GaAgGeSe4 (I-4, tetragonal) / r2SCAN+rVV10 / rms thermal displacement of Se atoms parallel to c at 298 K 0.128 Å / Se RMS displacement ⊥ c at 298 K 0.116 Å
Re2La3O10 (C2/m, monoclinic) / r2SCAN / square root of the a-axis mean-square displacement of La at 298 K 0.081 Å / r.m.s. amplitude of vibration of lanthanum parallel to the b axis at 298 K 0.071 Å / rms thermal displacement of La atoms parallel to c at 298 K 0.082 Å / square root of the a-axis mean-square displacement of Re at 298 K 0.057 Å / r.m.s. amplitude of vibration of rhenium parallel to the b axis at 298 K 0.058 Å / rms thermal displacement of Re atoms parallel to c at 298 K 0.065 Å
MgMoO4·H2O (P-1, triclinic) / r2SCAN / square root of the a-axis mean-square displacement of Mg at 298 K 0.089 Å / r.m.s. amplitude of vibration of magnesium parallel to the b axis at 298 K 0.089 Å / rms thermal displacement of Mg atoms parallel to c at 298 K 0.087 Å / square root of the a-axis mean-square displacement of Mo at 298 K 0.082 Å / r.m.s. amplitude of vibration of molybdenum parallel to the b axis at 298 K 0.077 Å / rms thermal displacement of Mo atoms parallel to c at 298 K 0.079 Å
PtAsS4 (C2/m, monoclinic) / r2SCAN+rVV10 / square root of the a-axis mean-square displacement of S at 298 K 0.103 Å / r.m.s. amplitude of vibration of sulfur parallel to the b axis at 298 K 0.092 Å / rms thermal displacement of S atoms parallel to c at 298 K 0.093 Å
Cu2GdO4 (C2/c, monoclinic) / r2SCAN / square root of the a-axis mean-square displacement of O at 298 K 0.080 Å / r.m.s. amplitude of vibration of oxygen parallel to the b axis at 298 K 0.067 Å / rms thermal displacement of O atoms parallel to c at 298 K 0.079 Å
Ti2PbO6 (C2/m, monoclinic) / r2SCAN / square root of the a-axis mean-square displacement of Pb at 298 K 0.085 Å / r.m.s. amplitude of vibration of lead parallel to the b axis at 298 K 0.070 Å / rms thermal displacement of Pb atoms parallel to c at 298 K 0.060 Å / square root of the a-axis mean-square displacement of Ti at 298 K 0.065 Å / r.m.s. amplitude of vibration of titanium parallel to the b axis at 298 K 0.060 Å / rms thermal displacement of Ti atoms parallel to c at 298 K 0.071 Å
MgIn2O4 (P4122) / r2SCAN / rms thermal displacement of Mg atoms parallel to c at 298 K 0.074 Å / Mg RMS displacement ⊥ c at 298 K 0.074 Å / rms thermal displacement of In atoms parallel to c at 298 K 0.068 Å / In RMS displacement ⊥ c at 298 K 0.067 Å / rms thermal displacement of O atoms parallel to c at 298 K 0.076 Å / O RMS displacement ⊥ c at 298 K 0.076 Å
GaCaF5 (C2/c, monoclinic) / r2SCAN / square root of the a-axis mean-square displacement of Ca at 298 K 0.082 Å / r.m.s. amplitude of vibration of calcium parallel to the b axis at 298 K 0.087 Å / rms thermal displacement of Ca atoms parallel to c at 298 K 0.089 Å / square root of the a-axis mean-square displacement of Ga at 298 K 0.077 Å / r.m.s. amplitude of vibration of gallium parallel to the b axis at 298 K 0.078 Å / rms thermal displacement of Ga atoms parallel to c at 298 K 0.076 Å
ZnCaPF (P4/nmm, tetragonal) / r2SCAN / rms thermal displacement of F atoms parallel to c at 298 K 0.101 Å / F RMS displacement ⊥ c at 298 K 0.095 Å
Al4BaO7 (C2/c, monoclinic) / r2SCAN / square root of the a-axis mean-square displacement of Ba at 298 K 0.105 Å / r.m.s. amplitude of vibration of barium parallel to the b axis at 298 K 0.080 Å / rms thermal displacement of Ba atoms parallel to c at 298 K 0.095 Å / square root of the a-axis mean-square displacement of Al at 298 K 0.073 Å / r.m.s. amplitude of vibration of aluminum parallel to the b axis at 298 K 0.071 Å / rms thermal displacement of Al atoms parallel to c at 298 K 0.067 Å
CrVO4-type InPO4 (Cmcm, orthorhombic) / r2SCAN / square root of the a-axis mean-square displacement of In at 298 K 0.082 Å / r.m.s. amplitude of vibration of indium parallel to the b axis at 298 K 0.074 Å / rms thermal displacement of In atoms parallel to c at 298 K 0.064 Å / square root of the a-axis mean-square displacement of P at 298 K 0.060 Å / r.m.s. amplitude of vibration of phosphorus parallel to the b axis at 298 K 0.066 Å / rms thermal displacement of P atoms parallel to c at 298 K 0.070 Å
GaCrB2O6 (R-3, rhombohedral) / r2SCAN+U / rms thermal displacement of Ga atoms parallel to c at 298 K 0.059 Å / Ga RMS displacement ⊥ c at 298 K 0.055 Å / rms thermal displacement of Cr atoms parallel to c at 298 K 0.054 Å / Cr RMS displacement ⊥ c at 298 K 0.050 Å / rms thermal displacement of B atoms parallel to c at 298 K 0.069 Å / B RMS displacement ⊥ c at 298 K 0.057 Å
MnCa2N3 (C2/c, monoclinic) / r2SCAN / square root of the a-axis mean-square displacement of Ca at 298 K 0.108 Å / r.m.s. amplitude of vibration of calcium parallel to the b axis at 298 K 0.078 Å / rms thermal displacement of Ca atoms parallel to c at 298 K 0.077 Å / square root of the a-axis mean-square displacement of Mn at 298 K 0.068 Å / r.m.s. amplitude of vibration of manganese parallel to the b axis at 298 K 0.065 Å / rms thermal displacement of Mn atoms parallel to c at 298 K 0.061 Å
UO2(H2PO2)2·H2O (P21/c) / r2SCAN+rVV10 / square root of the a-axis mean-square displacement of U at 298 K 0.129 Å / r.m.s. amplitude of vibration of uranium parallel to the b axis at 298 K 0.111 Å / rms thermal displacement of U atoms parallel to c at 298 K 0.129 Å / square root of the a-axis mean-square displacement of H at 298 K 0.245 Å / r.m.s. amplitude of vibration of hydrogen parallel to the b axis at 298 K 0.229 Å / rms thermal displacement of H atoms parallel to c at 298 K 0.225 Å
Pt2SrO6 (P-31m, trigonal) / r2SCAN / rms thermal displacement of Sr atoms parallel to c at 298 K 0.085 Å / Sr RMS displacement ⊥ c at 298 K 0.101 Å / rms thermal displacement of Pt atoms parallel to c at 298 K 0.091 Å / Pt RMS displacement ⊥ c at 298 K 0.067 Å / rms thermal displacement of O atoms parallel to c at 298 K 0.114 Å / O RMS displacement ⊥ c at 298 K 0.096 Å
BaSiO3 (C2/c, monoclinic) / r2SCAN / square root of the a-axis mean-square displacement of O at 298 K 0.101 Å / r.m.s. amplitude of vibration of oxygen parallel to the b axis at 298 K 0.102 Å / rms thermal displacement of O atoms parallel to c at 298 K 0.097 Å
BeCsCl3 (C2/m, monoclinic) / r2SCAN+rVV10 / square root of the a-axis mean-square displacement of Cl at 298 K 0.173 Å / r.m.s. amplitude of vibration of chlorine parallel to the b axis at 298 K 0.158 Å / rms thermal displacement of Cl atoms parallel to c at 298 K 0.173 Å
Bi2ZnBa2 (Ibam, orthorhombic) / r2SCAN+rVV10 / square root of the a-axis mean-square displacement of Bi at 298 K 0.116 Å / r.m.s. amplitude of vibration of bismuth parallel to the b axis at 298 K 0.113 Å / rms thermal displacement of Bi atoms parallel to c at 298 K 0.109 Å
Pt2BaS4 (P21/m, monoclinic) / r2SCAN / square root of the a-axis mean-square displacement of Ba at 298 K 0.123 Å / r.m.s. amplitude of vibration of barium parallel to the b axis at 298 K 0.130 Å / rms thermal displacement of Ba atoms parallel to c at 298 K 0.107 Å / square root of the a-axis mean-square displacement of Pt at 298 K 0.076 Å / r.m.s. amplitude of vibration of platinum parallel to the b axis at 298 K 0.077 Å / rms thermal displacement of Pt atoms parallel to c at 298 K 0.098 Å
π-GdBO3 (C2/c, monoclinic) / r2SCAN / square root of the a-axis mean-square displacement of Gd at 298 K 0.061 Å / r.m.s. amplitude of vibration of gadolinium parallel to the b axis at 298 K 0.062 Å / rms thermal displacement of Gd atoms parallel to c at 298 K 0.059 Å / square root of the a-axis mean-square displacement of B at 298 K 0.065 Å / r.m.s. amplitude of vibration of boron parallel to the b axis at 298 K 0.065 Å / rms thermal displacement of B atoms parallel to c at 298 K 0.061 Å
ortho-II Cu6Y2Ba4O13 / r2SCAN / square root of the a-axis mean-square displacement of Cu at 298 K 0.069 Å / r.m.s. amplitude of vibration of copper parallel to the b axis at 298 K 0.071 Å / rms thermal displacement of Cu atoms parallel to c at 298 K 0.094 Å / square root of the a-axis mean-square displacement of O at 298 K 0.084 Å / r.m.s. amplitude of vibration of oxygen parallel to the b axis at 298 K 0.097 Å / rms thermal displacement of O atoms parallel to c at 298 K 0.101 Å
BaFe2P4O14 (P-1, triclinic) / r2SCAN+U / square root of the a-axis mean-square displacement of P at 298 K 0.072 Å / r.m.s. amplitude of vibration of phosphorus parallel to the b axis at 298 K 0.069 Å / rms thermal displacement of P atoms parallel to c at 298 K 0.070 Å / square root of the a-axis mean-square displacement of O at 298 K 0.094 Å / r.m.s. amplitude of vibration of oxygen parallel to the b axis at 298 K 0.092 Å / rms thermal displacement of O atoms parallel to c at 298 K 0.091 Å
arsenopyrite-type IrN2 / r2SCAN / square root of the a-axis mean-square displacement of Ir at 298 K 0.037 Å / r.m.s. amplitude of vibration of iridium parallel to the b axis at 298 K 0.035 Å / rms thermal displacement of Ir atoms parallel to c at 298 K 0.036 Å / square root of the a-axis mean-square displacement of N at 298 K 0.051 Å / r.m.s. amplitude of vibration of nitrogen parallel to the b axis at 298 K 0.050 Å / rms thermal displacement of N atoms parallel to c at 298 K 0.050 Å
TmSeO3F (P21/c, monoclinic) / r2SCAN / square root of the a-axis mean-square displacement of Tm at 298 K 0.067 Å / r.m.s. amplitude of vibration of thulium parallel to the b axis at 298 K 0.075 Å / rms thermal displacement of Tm atoms parallel to c at 298 K 0.071 Å / square root of the a-axis mean-square displacement of Se at 298 K 0.067 Å / r.m.s. amplitude of vibration of selenium parallel to the b axis at 298 K 0.073 Å / rms thermal displacement of Se atoms parallel to c at 298 K 0.080 Å
shandite-type SnInCo3S2 / r2SCAN / rms thermal displacement of S atoms parallel to c at 298 K 0.066 Å / S RMS displacement ⊥ c at 298 K 0.075 Å
Ni(H2PO4)2·2H2O (P21/c, monoclinic) / r2SCAN+U+rVV10 / square root of the a-axis mean-square displacement of Ni at 298 K 0.088 Å / r.m.s. amplitude of vibration of nickel parallel to the b axis at 298 K 0.081 Å / rms thermal displacement of Ni atoms parallel to c at 298 K 0.082 Å / square root of the a-axis mean-square displacement of H at 298 K 0.159 Å / r.m.s. amplitude of vibration of hydrogen parallel to the b axis at 298 K 0.160 Å / rms thermal displacement of H atoms parallel to c at 298 K 0.150 Å
stannite-type FeCu2GeSe4 / r2SCAN / rms thermal displacement of Cu atoms parallel to c at 298 K 0.130 Å / Cu RMS displacement ⊥ c at 298 K 0.126 Å / rms thermal displacement of Fe atoms parallel to c at 298 K 0.115 Å / Fe RMS displacement ⊥ c at 298 K 0.105 Å / rms thermal displacement of Ge atoms parallel to c at 298 K 0.096 Å / Ge RMS displacement ⊥ c at 298 K 0.095 Å
Y2Se2S (Cmcm, orthorhombic) / r2SCAN / square root of the a-axis mean-square displacement of Y at 298 K 0.084 Å / r.m.s. amplitude of vibration of yttrium parallel to the b axis at 298 K 0.090 Å / rms thermal displacement of Y atoms parallel to c at 298 K 0.100 Å / square root of the a-axis mean-square displacement of Se at 298 K 0.082 Å / r.m.s. amplitude of vibration of selenium parallel to the b axis at 298 K 0.090 Å / rms thermal displacement of Se atoms parallel to c at 298 K 0.109 Å
Cr2Ca2O7 (P-1, triclinic) / r2SCAN+U / square root of the a-axis mean-square displacement of Ca at 298 K 0.096 Å / r.m.s. amplitude of vibration of calcium parallel to the b axis at 298 K 0.108 Å / rms thermal displacement of Ca atoms parallel to c at 298 K 0.102 Å / square root of the a-axis mean-square displacement of Cr at 298 K 0.072 Å / r.m.s. amplitude of vibration of chromium parallel to the b axis at 298 K 0.077 Å / rms thermal displacement of Cr atoms parallel to c at 298 K 0.077 Å
CuBa2Si2O7 (P-421m, tetragonal) / r2SCAN / rms thermal displacement of O atoms parallel to c at 298 K 0.096 Å / O RMS displacement ⊥ c at 298 K 0.104 Å
PtLa6O12 (R-3, rhombohedral) / r2SCAN / rms thermal displacement of La atoms parallel to c at 298 K 0.073 Å / La RMS displacement ⊥ c at 298 K 0.074 Å / rms thermal displacement of Pt atoms parallel to c at 298 K 0.058 Å / Pt RMS displacement ⊥ c at 298 K 0.061 Å / rms thermal displacement of O atoms parallel to c at 298 K 0.088 Å / O RMS displacement ⊥ c at 298 K 0.091 Å
V2HfCaO8 (I-4m2, tetragonal) / r2SCAN / rms thermal displacement of O atoms parallel to c at 298 K 0.087 Å / O RMS displacement ⊥ c at 298 K 0.098 Å